Relaxed structures from a DFT study of Zr substituting for Al at the (211) twin boundary in θ-CuAl2

They can include metastable forms and reference structures, such as a clean host or a free molecule. Learned potentials proposed many of the starting structures, and made any amorphous part.

A periodic cell (Al95Cu48Zr), relaxed in r2SCAN with the first 24 atoms held:
144
Lattice="6.8402 -4.8015 0 1.689 9.603 0 0 0 28.1067" pbc="T T T"
Cu 1.464 2.077 0.713
Cu 2.308 6.878 0.713
Al 4.456 -0.753 1.02
Al 5.3 4.048 1.02
Al 5.98 -3.622 1.318
Al 6.825 1.18 1.318
Al 1.536 -0.371 1.495
Al 2.381 4.43 1.495
Al 3.8 1.877 1.702
Al 4.644 6.678 1.702
Cu 6.787 -1.255 1.821
Cu 7.631 3.546 1.821
Cu 1.587 2.341 26.371
Cu 2.431 7.142 26.371
Al 5.429 0.671 26.752
Al 6.273 5.473 26.752
Al 0.71 0.084 27.033
Al 1.554 4.885 27.033
Al 2.979 -1.721 27.088
Al 3.823 3.08 27.088
Al 6.177 -1.979 27.387
Al 7.022 2.823 27.387
Cu 3.087 0.707 27.653
Cu 3.932 5.509 27.653
Cu 5.339 0.297 3.06
Cu 6.183 5.099 3.052
Al 1.471 2.063 3.264
Al 2.319 6.867 3.263
Al 5.332 -2.188 3.712
Al 3.023 -0.563 3.661
Al 6.173 2.618 3.705
Al 3.869 4.242 3.668
Al 7.661 -0.078 3.991
Al 8.499 4.719 3.999
Cu 3.827 1.766 4.232
Cu 4.678 6.57 4.236
Cu 2.333 3.236 5.389
Cu 3.181 8.034 5.396
Al 5.331 0.243 5.619
Al 6.183 5.045 5.612
Al 6.842 -2.407 5.92
Al 7.688 2.4 5.92
Al 2.35 0.77 6.049
Al 3.203 5.567 6.059
Al 3.853 -1.891 6.346
Al 4.695 2.933 6.335
Cu 0.852 4.731 6.535
Cu 1.695 9.52 6.539
Cu 5.368 -3.425 7.741
Cu 6.201 1.415 7.705
Al 2.374 3.225 7.937
Al 3.19 7.975 7.951
Al 6.184 -1.065 8.312
Al 3.882 0.546 8.262
Al 4.706 5.35 8.283
Al 7.064 3.713 8.371
Al 0.898 1.08 8.624
Al 1.706 5.859 8.682
Cu 3.872 -1.945 8.889
Cu 4.709 2.892 8.899
Cu 2.365 -0.469 10.028
Cu 3.235 4.348 10.105
Al 6.184 1.353 10.239
Al 5.383 -3.464 10.294
Al 0.872 3.509 10.496
Al 1.718 8.282 10.604
Al 3.261 1.861 10.705
Al 4.081 6.662 10.734
Al 4.671 -0.722 10.985
Cu 0.913 1.078 11.117
Al 5.54 4.063 11.105
Cu 1.683 5.784 11.226
Cu 6.168 -2.178 12.253
Cu 6.941 2.462 12.319
Al 2.327 -0.617 12.569
Al 3.131 4.247 12.679
Al 7.012 0.016 13.012
Al 4.68 1.764 13.092
Al 5.63 6.533 13.081
Zr 8.095 4.808 13.199
Al 1.585 2.106 13.258
Al 2.369 6.893 13.316
Cu 4.578 -0.671 13.593
Cu 5.397 4.103 13.659
Cu 6.105 -2.2 14.713
Cu 6.933 2.586 14.776
Al 3.133 0.722 15.091
Al 3.958 5.555 15.099
Al 1.561 3.529 15.471
Al 6.034 0.279 15.556
Al 6.81 5.101 15.617
Al 2.337 8.297 15.579
Al 3.799 -1.88 15.772
Cu 0.774 1.144 15.832
Al 4.627 2.896 15.789
Cu 1.612 5.936 15.928
Cu 2.28 -0.352 17.134
Cu 3.111 4.445 17.149
Al 6.136 -2.141 17.311
Al 6.974 2.665 17.348
Al 4.603 0.521 17.747
Al 2.275 2.109 17.765
Al 5.417 5.334 17.789
Al 3.142 6.916 17.811
Al 7.638 -0.015 18.109
Al 8.49 4.819 18.096
Cu 3.813 -1.797 18.327
Cu 4.634 2.986 18.326
Cu 5.327 -3.261 19.487
Cu 6.173 1.54 19.474
Al 2.325 -0.261 19.686
Al 3.165 4.54 19.695
Al 0.833 2.397 20.009
Al 1.681 7.193 20.012
Al 5.32 -0.792 20.125
Al 6.167 4.007 20.122
Al 3.826 1.852 20.443
Al 4.671 6.659 20.441
Cu 6.83 -4.732 20.639
Cu 7.668 0.067 20.647
Cu 2.347 3.405 21.809
Cu 3.193 8.213 21.806
Al 5.36 -3.165 22.032
Al 6.201 1.636 22.027
Al 3.856 -0.521 22.371
Al 1.528 1.082 22.416
Al 4.7 4.279 22.373
Al 2.372 5.883 22.417
Al 6.848 -1.037 22.774
Al 7.695 3.765 22.773
Cu 3.872 1.948 22.979
Cu 4.714 6.751 22.979
Cu 5.373 0.515 24.178
Cu 6.219 5.316 24.175
Al 2.389 3.492 24.327
Al 3.232 8.295 24.326
Al 6.875 -3.405 24.619
Al 7.718 1.4 24.618
Al 4.507 -1.811 24.817
Al 5.355 2.989 24.818
Al 3.049 0.784 25.099
Al 3.896 5.587 25.102
Cu 6.891 -0.918 25.316
Cu 7.736 3.882 25.316

A periodic cell (Al95Cu48Zr), relaxed in r2SCAN with the first 24 atoms held:
144
Lattice="6.8402 -4.8015 0 1.689 9.603 0 0 0 28.1067" pbc="T T T"
Cu 1.464 2.077 0.713
Cu 2.308 6.878 0.713
Al 4.456 -0.753 1.02
Al 5.3 4.048 1.02
Al 5.98 -3.622 1.318
Al 6.825 1.18 1.318
Al 1.536 -0.371 1.495
Al 2.381 4.43 1.495
Al 3.8 1.877 1.702
Al 4.644 6.678 1.702
Cu 6.787 -1.255 1.821
Cu 7.631 3.546 1.821
Cu 1.587 2.341 26.371
Cu 2.431 7.142 26.371
Al 5.429 0.671 26.752
Al 6.273 5.473 26.752
Al 0.71 0.084 27.033
Al 1.554 4.885 27.033
Al 2.979 -1.721 27.088
Al 3.823 3.08 27.088
Al 6.177 -1.979 27.387
Al 7.022 2.823 27.387
Cu 3.087 0.707 27.653
Cu 3.932 5.509 27.653
Cu 5.328 0.283 3.055
Cu 6.171 5.082 3.052
Al 1.457 2.034 3.259
Al 2.297 6.837 3.263
Al 5.31 -2.204 3.706
Al 3.005 -0.594 3.678
Al 6.153 2.598 3.699
Al 3.847 4.2 3.668
Al 7.642 -0.118 4.007
Al 8.482 4.691 4.003
Cu 3.807 1.728 4.244
Cu 4.646 6.532 4.228
Cu 2.301 3.164 5.404
Cu 3.146 7.991 5.395
Al 5.3 0.177 5.602
Al 6.144 4.989 5.594
Al 6.806 -2.482 5.912
Al 7.658 2.315 5.908
Al 3.155 5.512 6.038
Al 2.342 0.709 6.114
Al 3.816 -1.929 6.327
Al 4.659 2.867 6.351
Cu 0.819 4.632 6.551
Cu 8.495 4.649 6.55
Cu 5.311 -3.49 7.701
Cu 6.15 1.302 7.682
Al 3.119 7.876 7.933
Al 2.315 3.082 7.984
Al 6.152 -1.188 8.332
Al 6.96 3.634 8.304
Al 4.641 5.234 8.26
Al 3.796 0.486 8.418
Al 0.81 0.948 8.715
Al 1.654 5.744 8.679
Cu 3.77 -2.043 8.836
Cu 4.646 2.793 8.883
Cu 2.243 -0.641 10.071
Cu 3.141 4.235 10.114
Al 5.279 -3.563 10.227
Al 6.156 1.185 10.172
Al 1.594 8.124 10.525
Al 0.876 3.278 10.574
Al 3.964 6.54 10.719
Al 4.643 -0.96 10.913
Al 5.448 3.991 10.985
Cu 1.579 5.666 11.246
Cu 0.747 0.831 11.251
Zr 3.509 1.617 11.257
Cu 6.056 -2.381 12.303
Cu 6.836 2.41 12.265
Al 2.164 -0.755 12.636
Al 3.042 4.143 12.736
Al 7.741 4.68 12.909
Al 6.958 -0.138 12.986
Al 5.503 6.592 13.032
Al 1.421 1.988 13.349
Al 2.239 6.755 13.347
Cu 4.505 -0.591 13.487
Al 4.96 1.829 13.611
Cu 5.411 4.219 13.619
Cu 6.185 -1.947 14.732
Cu 7.044 2.813 14.766
Al 3.172 0.826 15.109
Al 4.037 5.647 15.097
Al 2.533 8.512 15.339
Al 1.694 3.727 15.379
Al 7 5.283 15.524
Al 6.209 0.432 15.629
Al 3.867 -1.778 15.724
Cu 0.882 1.351 15.859
Al 4.719 3.064 15.88
Cu 1.743 6.173 15.927
Cu 2.348 -0.218 17.13
Cu 3.19 4.612 17.159
Al 6.223 -1.964 17.304
Al 7.075 2.835 17.356
Al 5.535 5.44 17.731
Al 4.683 0.638 17.762
Al 2.342 2.282 17.764
Al 3.207 7.086 17.792
Al 0.043 0.172 18.057
Al 0.888 4.958 18.101
Cu 3.876 -1.696 18.29
Cu 4.713 3.113 18.334
Cu 5.399 -3.144 19.461
Cu 6.238 1.655 19.494
Al 2.379 -0.168 19.678
Al 3.23 4.652 19.702
Al 0.893 2.501 20.007
Al 1.732 7.3 20.023
Al 5.389 -0.688 20.114
Al 6.229 4.126 20.124
Al 3.883 1.948 20.43
Al 4.737 6.763 20.418
Cu 0.047 0.17 20.628
Cu 0.893 4.971 20.652
Cu 2.4 3.49 21.806
Cu 3.245 8.297 21.804
Al 5.403 -3.095 22.026
Al 6.248 1.71 22.041
Al 3.906 -0.464 22.355
Al 1.569 1.164 22.411
Al 4.748 4.337 22.367
Al 2.417 5.968 22.422
Al 6.895 -0.97 22.768
Al 7.74 3.837 22.764
Cu 3.908 2.005 22.976
Cu 4.754 6.808 22.966
Cu 5.398 0.556 24.174
Cu 6.244 5.361 24.175
Al 2.407 3.519 24.336
Al 3.253 8.318 24.333
Al 6.89 -3.377 24.613
Al 7.737 1.423 24.613
Al 4.524 -1.772 24.82
Al 5.372 3.029 24.824
Al 3.07 0.816 25.09
Al 3.914 5.62 25.089
Cu 6.903 -0.899 25.317
Cu 7.749 3.903 25.316

A periodic cell (Al95Cu48Zr), relaxed in r2SCAN with the first 24 atoms held:
144
Lattice="6.8402 -4.8015 0 1.689 9.603 0 0 0 28.1067" pbc="T T T"
Cu 1.464 2.077 0.713
Cu 2.308 6.878 0.713
Al 4.456 -0.753 1.02
Al 5.3 4.048 1.02
Al 5.98 -3.622 1.318
Al 6.825 1.18 1.318
Al 1.536 -0.371 1.495
Al 2.381 4.43 1.495
Al 3.8 1.877 1.702
Al 4.644 6.678 1.702
Cu 6.787 -1.255 1.821
Cu 7.631 3.546 1.821
Cu 1.587 2.341 26.371
Cu 2.431 7.142 26.371
Al 5.429 0.671 26.752
Al 6.273 5.473 26.752
Al 0.71 0.084 27.033
Al 1.554 4.885 27.033
Al 2.979 -1.721 27.088
Al 3.823 3.08 27.088
Al 6.177 -1.979 27.387
Al 7.022 2.823 27.387
Cu 3.087 0.707 27.653
Cu 3.932 5.509 27.653
Cu 5.321 0.295 3.051
Cu 6.166 5.096 3.054
Al 1.451 2.058 3.261
Al 2.296 6.855 3.266
Al 5.305 -2.188 3.708
Al 3.004 -0.571 3.674
Al 6.151 2.612 3.708
Al 3.849 4.233 3.67
Al 7.626 -0.085 4.005
Al 8.475 4.718 4.001
Cu 3.799 1.762 4.234
Cu 4.645 6.562 4.236
Cu 2.288 3.224 5.396
Cu 3.131 8.022 5.397
Al 5.297 0.229 5.608
Al 6.143 5.038 5.607
Al 6.792 -2.424 5.927
Al 7.635 2.376 5.934
Al 2.293 0.757 6.038
Al 3.147 5.56 6.05
Al 3.81 -1.89 6.344
Al 4.656 2.911 6.324
Cu 7.639 -0.096 6.562
Cu 8.481 4.704 6.554
Cu 5.306 -3.429 7.743
Cu 6.136 1.371 7.745
Al 2.286 3.163 7.948
Al 3.142 7.956 7.944
Al 3.788 0.502 8.224
Al 6.138 -1.1 8.349
Al 6.977 3.7 8.346
Al 4.657 5.332 8.28
Al 0.812 1.02 8.688
Al 1.642 5.84 8.684
Cu 3.811 -1.947 8.911
Cu 4.641 2.867 8.85
Cu 2.303 -0.533 10.077
Cu 3.158 4.316 10.064
Al 5.302 -3.482 10.281
Al 6.134 1.344 10.295
Al 3.065 1.837 10.512
Al 0.808 3.452 10.526
Al 1.686 8.227 10.537
Al 4.062 6.614 10.746
Al 5.48 4.034 11.038
Al 4.664 -0.781 11.065
Cu 0.818 0.924 11.246
Cu 1.69 5.764 11.238
Cu 6.193 -2.325 12.311
Cu 7.026 2.544 12.294
Al 2.336 -0.606 12.692
Al 3.133 4.279 12.683
Zr 4.52 1.745 12.944
Al 6.995 -0.024 12.956
Al 5.627 6.535 13.03
Al 7.941 4.768 13.059
Al 1.594 2.059 13.344
Al 2.414 6.842 13.319
Cu 5.517 4.199 13.629
Cu 4.644 -0.81 13.655
Cu 7.056 2.674 14.729
Cu 6.26 -2.17 14.778
Al 4.096 5.594 15.11
Al 3.235 0.716 15.174
Al 2.554 8.381 15.43
Al 6.078 0.397 15.471
Al 1.575 3.606 15.541
Al 7 5.123 15.597
Al 4.731 2.939 15.732
Al 3.935 -1.911 15.823
Cu 0.893 1.193 15.937
Cu 1.745 6.035 15.879
Cu 3.209 4.489 17.122
Cu 2.372 -0.325 17.169
Al 7.056 2.712 17.305
Al 6.25 -2.085 17.366
Al 4.736 0.529 17.733
Al 2.395 2.152 17.807
Al 5.53 5.357 17.764
Al 3.227 6.96 17.788
Al 0.045 0.031 18.103
Al 0.897 4.873 18.091
Cu 3.905 -1.784 18.339
Cu 4.731 3.02 18.292
Cu 5.411 -3.246 19.5
Cu 6.254 1.571 19.47
Al 2.406 -0.245 19.7
Al 3.244 4.559 19.677
Al 0.908 2.417 20.015
Al 1.754 7.22 20.007
Al 5.409 -0.767 20.13
Al 6.233 4.028 20.127
Al 3.904 1.885 20.424
Al 4.741 6.671 20.434
Cu 0.06 0.084 20.649
Cu 0.911 4.899 20.644
Cu 2.41 3.427 21.804
Cu 3.253 8.226 21.809
Al 5.415 -3.156 22.04
Al 6.256 1.653 22.025
Al 3.912 -0.508 22.362
Al 1.579 1.102 22.423
Al 4.756 4.288 22.366
Al 2.424 5.901 22.426
Al 6.902 -1.016 22.767
Al 7.743 3.778 22.774
Cu 3.916 1.961 22.974
Cu 4.763 6.763 22.973
Cu 5.403 0.525 24.173
Cu 6.246 5.325 24.178
Al 2.42 3.494 24.329
Al 3.263 8.294 24.332
Al 6.896 -3.397 24.61
Al 7.742 1.405 24.613
Al 4.531 -1.803 24.826
Al 5.373 3 24.823
Al 3.072 0.797 25.095
Al 3.913 5.598 25.094
Cu 6.91 -0.915 25.312
Cu 7.754 3.888 25.316

A periodic cell (Al95Cu48Zr), relaxed in r2SCAN with the first 24 atoms held:
144
Lattice="6.8402 -4.8015 0 1.689 9.603 0 0 0 28.1067" pbc="T T T"
Cu 1.464 2.077 0.713
Cu 2.308 6.878 0.713
Al 4.456 -0.753 1.02
Al 5.3 4.048 1.02
Al 5.98 -3.622 1.318
Al 6.825 1.18 1.318
Al 1.536 -0.371 1.495
Al 2.381 4.43 1.495
Al 3.8 1.877 1.702
Al 4.644 6.678 1.702
Cu 6.787 -1.255 1.821
Cu 7.631 3.546 1.821
Cu 1.587 2.341 26.371
Cu 2.431 7.142 26.371
Al 5.429 0.671 26.752
Al 6.273 5.473 26.752
Al 0.71 0.084 27.033
Al 1.554 4.885 27.033
Al 2.979 -1.721 27.088
Al 3.823 3.08 27.088
Al 6.177 -1.979 27.387
Al 7.022 2.823 27.387
Cu 3.087 0.707 27.653
Cu 3.932 5.509 27.653
Cu 5.324 0.273 3.057
Cu 6.167 5.075 3.057
Al 1.448 2.025 3.258
Al 2.293 6.824 3.257
Al 5.306 -2.213 3.705
Al 2.998 -0.615 3.67
Al 6.15 2.587 3.705
Al 3.842 4.187 3.671
Al 7.633 -0.121 4.012
Al 8.477 4.679 4.007
Cu 3.8 1.713 4.236
Cu 4.643 6.515 4.234
Cu 2.285 3.158 5.394
Cu 3.132 7.959 5.394
Al 5.284 0.158 5.605
Al 6.129 4.96 5.603
Al 6.79 -2.508 5.926
Al 7.632 2.292 5.926
Al 2.296 0.688 6.046
Al 3.14 5.491 6.048
Al 3.799 -1.968 6.348
Al 4.646 2.837 6.346
Cu 8.469 4.614 6.549
Cu 7.628 -0.186 6.56
Cu 5.289 -3.53 7.727
Cu 6.132 1.273 7.73
Al 2.281 3.048 7.938
Al 3.116 7.846 7.934
Al 3.783 0.401 8.265
Al 4.627 5.204 8.266
Al 6.127 -1.204 8.358
Al 6.968 3.595 8.353
Al 0.796 0.916 8.675
Al 1.637 5.718 8.693
Cu 3.783 -2.073 8.893
Cu 4.628 2.733 8.889
Cu 2.269 -0.642 10.055
Cu 3.133 4.176 10.075
Al 5.273 -3.63 10.254
Al 6.126 1.208 10.276
Al 0.793 3.283 10.539
Al 1.612 8.072 10.567
Al 3.102 1.696 10.666
Al 3.966 6.497 10.7
Al 4.612 -0.921 11.001
Al 5.462 3.86 11.038
Cu 0.779 0.787 11.229
Cu 1.626 5.619 11.238
Cu 6.1 -2.49 12.316
Cu 6.925 2.292 12.435
Al 2.247 -0.795 12.622
Al 3.117 4.042 12.646
Al 4.632 1.562 12.848
Al 7.024 -0.278 12.909
Al 7.787 4.635 12.909
Al 5.518 6.4 12.898
Al 1.539 1.879 13.329
Al 2.306 6.635 13.406
Cu 4.57 -0.845 13.519
Cu 5.424 3.971 13.583
Cu 6.355 -2.028 14.738
Cu 7.309 3.058 14.807
Al 3.303 0.771 15.052
Al 4.205 5.611 15.068
Al 1.788 3.798 15.293
Al 2.806 8.545 15.266
Zr 6.151 0.655 15.405
Al 7.22 5.356 15.551
Al 4.022 -1.803 15.769
Al 4.753 3.068 15.812
Cu 1.087 1.396 15.917
Cu 1.931 6.246 15.919
Cu 3.319 4.635 17.137
Cu 2.445 -0.19 17.162
Al 6.353 -1.905 17.296
Al 7.165 2.898 17.335
Al 5.647 5.47 17.722
Al 4.706 0.699 17.823
Al 2.453 2.339 17.797
Al 3.333 7.107 17.784
Al 0.978 5.041 18.023
Al 0.142 0.219 18.074
Cu 3.956 -1.666 18.315
Cu 4.797 3.17 18.346
Cu 5.468 -3.098 19.459
Cu 6.294 1.703 19.502
Al 2.451 -0.135 19.698
Al 3.271 4.685 19.689
Al 0.947 2.534 20.002
Al 1.786 7.333 19.995
Al 6.289 4.173 20.131
Al 5.422 -0.651 20.158
Al 3.927 1.992 20.418
Al 4.785 6.792 20.418
Cu 0.099 0.201 20.622
Cu 0.93 5.003 20.608
Cu 2.427 3.525 21.799
Cu 3.27 8.319 21.804
Al 5.436 -3.067 22.033
Al 6.283 1.732 22.049
Al 3.92 -0.444 22.368
Al 1.593 1.192 22.415
Al 4.77 4.359 22.361
Al 2.429 5.993 22.411
Al 6.922 -0.937 22.758
Al 7.765 3.867 22.761
Cu 3.926 2.027 22.966
Cu 4.768 6.827 22.965
Cu 5.41 0.573 24.173
Cu 6.253 5.374 24.172
Al 2.416 3.531 24.336
Al 3.265 8.335 24.341
Al 6.9 -3.37 24.602
Al 7.744 1.431 24.608
Al 4.533 -1.759 24.821
Al 5.379 3.043 24.823
Al 3.081 0.832 25.088
Al 3.923 5.634 25.082
Cu 6.908 -0.894 25.316
Cu 7.754 3.912 25.315

A periodic cell (Al95Cu48Zr), relaxed in r2SCAN with the first 24 atoms held:
144
Lattice="6.8402 -4.8015 0 1.689 9.603 0 0 0 28.1067" pbc="T T T"
Cu 1.464 2.077 0.713
Cu 2.308 6.878 0.713
Al 4.456 -0.753 1.02
Al 5.3 4.048 1.02
Al 5.98 -3.622 1.318
Al 6.825 1.18 1.318
Al 1.536 -0.371 1.495
Al 2.381 4.43 1.495
Al 3.8 1.877 1.702
Al 4.644 6.678 1.702
Cu 6.787 -1.255 1.821
Cu 7.631 3.546 1.821
Cu 1.587 2.341 26.371
Cu 2.431 7.142 26.371
Al 5.429 0.671 26.752
Al 6.273 5.473 26.752
Al 0.71 0.084 27.033
Al 1.554 4.885 27.033
Al 2.979 -1.721 27.088
Al 3.823 3.08 27.088
Al 6.177 -1.979 27.387
Al 7.022 2.823 27.387
Cu 3.087 0.707 27.653
Cu 3.932 5.509 27.653
Cu 5.33 0.288 3.059
Cu 6.161 5.075 3.057
Al 1.462 2.049 3.256
Al 2.301 6.851 3.268
Al 5.297 -2.206 3.657
Al 2.995 -0.575 3.679
Al 6.168 2.604 3.72
Al 3.846 4.221 3.682
Al 7.652 -0.098 3.998
Al 8.486 4.705 4.003
Cu 3.804 1.759 4.246
Cu 4.653 6.549 4.239
Cu 2.296 3.222 5.411
Cu 3.133 8.009 5.415
Al 5.3 0.278 5.549
Al 6.142 4.999 5.614
Al 6.825 -2.514 5.784
Al 7.65 2.363 5.967
Al 2.29 0.756 6.06
Al 3.174 5.542 6.08
Al 3.736 -1.938 6.325
Al 4.652 2.911 6.378
Cu 0.827 4.695 6.584
Cu 8.474 4.686 6.573
Cu 5.305 -3.445 7.753
Al 5.746 -1.049 7.764
Cu 6.145 1.355 7.782
Al 2.337 3.113 7.95
Al 3.153 7.969 7.979
Al 3.697 0.579 8.334
Al 6.977 3.685 8.373
Al 4.664 5.313 8.353
Al 0.821 0.961 8.706
Al 1.681 5.887 8.724
Cu 4.642 2.852 8.937
Cu 3.815 -1.943 8.959
Zr 7.237 -1.307 10.098
Cu 3.116 4.324 10.113
Cu 2.28 -0.527 10.151
Al 5.225 -3.568 10.313
Al 6.066 1.377 10.344
Al 1.622 8.209 10.615
Al 3.01 1.883 10.74
Al 4.003 6.62 10.787
Al 4.533 -0.734 11.141
Al 5.399 4.009 11.093
Cu 0.715 0.885 11.291
Cu 1.612 5.781 11.286
Cu 6.01 -2.367 12.356
Cu 6.888 2.482 12.39
Al 2.189 -0.638 12.745
Al 3.023 4.16 12.68
Al 6.862 -0.1 12.858
Al 4.603 1.745 13.022
Al 7.762 4.739 13.047
Al 5.487 6.544 13.121
Al 1.443 2.032 13.303
Al 2.299 6.802 13.388
Cu 5.362 4.1 13.638
Cu 4.524 -0.678 13.661
Cu 6.159 -2.056 14.79
Cu 7.024 2.782 14.817
Al 3.163 0.791 15.099
Al 4.023 5.564 15.114
Al 1.667 3.65 15.362
Al 2.49 8.458 15.422
Al 6.123 0.404 15.507
Al 6.939 5.211 15.598
Al 3.836 -1.85 15.802
Al 4.685 2.933 15.788
Cu 0.846 1.289 15.896
Cu 1.703 6.082 15.904
Cu 2.322 -0.259 17.141
Cu 3.161 4.529 17.14
Al 6.194 -2.014 17.338
Al 7.044 2.785 17.349
Al 4.667 0.601 17.727
Al 2.339 2.217 17.773
Al 5.48 5.408 17.773
Al 3.182 7.024 17.787
Al 6.858 -4.677 18.092
Al 7.698 0.115 18.084
Cu 3.85 -1.72 18.324
Cu 4.69 3.071 18.319
Cu 5.369 -3.178 19.482
Cu 6.212 1.62 19.475
Al 2.359 -0.187 19.688
Al 3.203 4.611 19.689
Al 0.867 2.468 20.011
Al 1.711 7.267 20.012
Al 5.357 -0.712 20.126
Al 6.202 4.084 20.129
Al 3.86 1.923 20.425
Al 4.706 6.728 20.428
Cu 6.863 -4.661 20.639
Cu 7.707 0.138 20.634
Cu 2.376 3.467 21.805
Cu 3.22 8.269 21.805
Al 5.385 -3.111 22.034
Al 6.231 1.688 22.029
Al 3.881 -0.479 22.369
Al 1.55 1.141 22.418
Al 4.724 4.322 22.369
Al 2.395 5.94 22.413
Al 6.878 -0.985 22.77
Al 7.718 3.817 22.767
Cu 3.892 1.989 22.967
Cu 4.735 6.79 22.97
Cu 5.388 0.548 24.174
Cu 6.231 5.348 24.175
Al 2.4 3.513 24.331
Al 3.245 8.315 24.332
Al 6.881 -3.384 24.615
Al 7.729 1.416 24.613
Al 4.519 -1.783 24.818
Al 5.361 3.017 24.817
Al 3.063 0.809 25.09
Al 3.907 5.61 25.092
Cu 6.897 -0.903 25.318
Cu 7.742 3.898 25.316

A periodic cell (Al95Cu48Zr), relaxed in r2SCAN with the first 24 atoms held:
144
Lattice="6.8402 -4.8015 0 1.689 9.603 0 0 0 28.1067" pbc="T T T"
Cu 1.464 2.077 0.713
Cu 2.308 6.878 0.713
Al 4.456 -0.753 1.02
Al 5.3 4.048 1.02
Al 5.98 -3.622 1.318
Al 6.825 1.18 1.318
Al 1.536 -0.371 1.495
Al 2.381 4.43 1.495
Al 3.8 1.877 1.702
Al 4.644 6.678 1.702
Cu 6.787 -1.255 1.821
Cu 7.631 3.546 1.821
Cu 1.587 2.341 26.371
Cu 2.431 7.142 26.371
Al 5.429 0.671 26.752
Al 6.273 5.473 26.752
Al 0.71 0.084 27.033
Al 1.554 4.885 27.033
Al 2.979 -1.721 27.088
Al 3.823 3.08 27.088
Al 6.177 -1.979 27.387
Al 7.022 2.823 27.387
Cu 3.087 0.707 27.653
Cu 3.932 5.509 27.653
Cu 5.33 0.301 3.054
Cu 6.174 5.103 3.056
Al 1.462 2.065 3.264
Al 2.306 6.867 3.265
Al 5.316 -2.181 3.707
Al 3.012 -0.557 3.67
Al 6.164 2.618 3.708
Al 3.859 4.245 3.668
Al 7.642 -0.077 3.998
Al 8.486 4.726 4
Cu 3.814 1.775 4.231
Cu 4.657 6.576 4.233
Cu 2.308 3.239 5.394
Cu 3.151 8.04 5.398
Al 5.315 0.253 5.605
Al 6.158 5.053 5.611
Al 6.813 -2.402 5.921
Al 7.658 2.4 5.925
Al 2.323 0.773 6.047
Al 3.167 5.574 6.049
Al 3.821 -1.865 6.335
Al 4.667 2.932 6.336
Cu 7.66 -0.077 6.55
Cu 8.504 4.729 6.553
Cu 5.322 -3.394 7.722
Cu 6.166 1.401 7.72
Al 2.316 3.19 7.946
Al 3.161 7.997 7.951
Al 6.152 -1.071 8.344
Al 3.821 0.556 8.274
Al 6.995 3.73 8.335
Al 4.669 5.353 8.273
Al 0.831 1.063 8.679
Al 1.676 5.861 8.671
Cu 3.814 -1.911 8.881
Cu 4.661 2.883 8.881
Cu 2.336 -0.456 10.089
Cu 3.176 4.333 10.079
Al 5.32 -3.412 10.259
Al 6.172 1.377 10.25
Al 0.84 3.476 10.534
Al 1.686 8.284 10.521
Al 3.216 1.863 10.741
Al 4.048 6.669 10.724
Al 4.669 -0.724 11.007
Al 5.514 4.075 10.987
Cu 0.827 0.993 11.236
Cu 1.684 5.792 11.22
Cu 6.157 -2.239 12.305
Cu 7.014 2.556 12.274
Al 3.156 4.198 12.646
Al 2.336 -0.56 12.669
Al 7.061 0.014 12.981
Al 4.793 1.797 13
Al 7.882 4.82 12.967
Al 5.607 6.609 12.994
Al 1.567 2.057 13.297
Al 2.449 6.884 13.269
Cu 5.49 4.176 13.545
Cu 4.666 -0.628 13.586
Cu 7.137 2.819 14.69
Cu 6.263 -2.001 14.77
Al 3.309 0.839 15.045
Al 4.11 5.593 15.019
Al 1.777 3.69 15.31
Al 2.602 8.486 15.365
Al 7.034 5.253 15.53
Al 6.248 0.504 15.553
Al 3.91 -1.838 15.712
Cu 0.982 1.337 15.802
Al 4.819 3.007 15.754
Cu 1.822 6.109 15.771
Cu 2.478 -0.228 17.084
Cu 3.217 4.545 17.088
Al 6.265 -1.904 17.293
Zr 7.265 3.013 17.467
Al 5.506 5.393 17.709
Al 3.255 7.021 17.749
Al 4.783 0.649 17.756
Al 2.4 2.26 17.753
Al 0.332 0.469 18.085
Al 0.914 4.968 18.078
Cu 3.91 -1.74 18.279
Cu 4.672 3.064 18.359
Cu 5.398 -3.222 19.442
Cu 6.214 1.58 19.579
Al 2.478 -0.216 19.718
Al 3.21 4.553 19.704
Al 0.9 2.436 20.018
Al 1.767 7.163 20.013
Al 5.382 -0.754 20.134
Al 6.188 4.049 20.158
Al 4.742 6.693 20.403
Al 3.884 1.901 20.474
Cu 0.051 0.072 20.583
Cu 0.888 4.868 20.662
Cu 2.379 3.411 21.84
Cu 3.226 8.217 21.781
Al 5.39 -3.181 22.003
Al 6.233 1.633 22.069
Al 3.891 -0.521 22.369
Al 1.569 1.082 22.408
Al 4.719 4.284 22.389
Al 2.405 5.891 22.434
Al 6.877 -1.052 22.784
Al 7.732 3.782 22.753
Cu 3.891 1.955 23.011
Cu 4.746 6.753 22.953
Cu 5.391 0.511 24.178
Cu 6.241 5.321 24.169
Al 2.408 3.494 24.349
Al 3.249 8.285 24.312
Al 6.888 -3.404 24.61
Al 7.732 1.399 24.613
Al 4.514 -1.814 24.813
Al 5.371 2.994 24.822
Al 3.056 0.78 25.103
Al 3.918 5.601 25.098
Cu 6.9 -0.921 25.318
Cu 7.749 3.883 25.309
